First-principles data

Crystal; Symmetry; System; Method; Remark; EA [eV]
monoclinic SSe5Sn3; Cm; 2D sheet, 1 layer; PBE+D3(BJ); doubtful; 5.2